{"compound": "H-passivated Si(001)-2×1", "system": "band of the wag of SiH2 bonded to two Si (2 modes per cell) at the reacting site before the step H* + H* → H2(g) (with both atoms from the first of two neighbouring top atoms that aren't dimerised (SiH-H and SiH-H); each site atom also has an outer H), 2.4 nm² per periodic cell", "method": "r²SCAN+rVV10", "harmonic wavenumber of the band's lowest mode [cm-1]": 649, "harmonic wavenumber of the band's highest mode [cm-1]": 662}
{"compound": "amorphous SiO2 with 4.1 OH per nm²", "system": "band of the rock of CH3 bonded to Si (the highest in wavenumber of 3 such; 2 modes per cell) at the reacting site before the step O-H* + O-SiMe2(NMe2)* → (O)2SiMe2* + HNMe2 (earlier: SiMe2(NMe2)2 binds at O-H and loses NMe2 as HNMe2), 1.5 nm² cell", "method": "r²SCAN+rVV10", "remark": "such values missed their lab check in r2SCAN+rVV10; one small patch, and a learned potential made the glass", "harmonic wavenumber of the band's lowest mode [cm-1]": 838, "harmonic wavenumber of the band's highest mode [cm-1]": 853, "harmonic wavenumber (as seen by a field normal to the surface) [cm-1]": 853, "harmonic wavenumber (as seen by a field parallel to the surface) [cm-1]": 840}
{"compound": "(0001)-oriented β-Si3N4 with 6.0 NH2 and 6.0 NH surface species per nm²", "system": "band of the rock of CH3 bonded to Si (mixed with the bend of NH bonded to two Si; the 3rd highest in wavenumber of 3 such; 2 modes per cell) at the reacting site after the step N-H* + SiMe3Cl → N-SiMe3* + HCl, 1.5 nm² per periodic cell", "method": "r²SCAN+rVV10", "remark": "such values missed their lab check in r2SCAN+rVV10; the product may have lower forms; less sure, as it couples to atoms that were held", "harmonic wavenumber of the band's lowest mode [cm-1]": 667, "harmonic wavenumber of the band's highest mode [cm-1]": 689}